Compound	Symmetry	Case	Theory	Volume [Å³ per atom]
Ga₈P₅As₃	Pm	under biaxial strain of +1.5% in the (100) plane	GFN1-xTB (tight binding)	23.5